According to LAK on r2SCAN geometries, an O atom (bonded to 1 In, 1 Ga and 2 Zn; to 2 Ga and 2 Zn without the defect; 3.01 Å from the defect) at interstitial H (charge -1; as a hydroxyl; nearest metals Ga at 2.3 Å, Zn at 2.5 Å, Zn at 2.6 Å, In at 3.0 Å and Zn at 3.1 Å) in InGaZnO4 (amorphous, quench rate = 3 K/ps) (remark: such values missed their lab check; a learned potential made the glass; it may ionize in a larger cell; metals trap two of the electrons, and in HSE06 such forms are almost never as stable as charge +1) has a NQCC C_Q for ¹⁷O of -2.17 MHz.